formula, symmetry, system, measured, functional, calculated widest gap near the Fermi level [eV], calculated gap between filled and empty levels [eV]
rhombohedral Sc₂CdSnO₆, "R3, No. 146", "neutral point defect v_Cd, 40-atom host supercell", -, DFT-r2SCAN, 3.198, 0.000
orthorhombic CdP₂, -, "point defect Ir_Cd, 1/16 substitution", undoped CdP2 (phase not stated): band gap = 2.02 eV, DFT-HSE06, 0.742, 0.000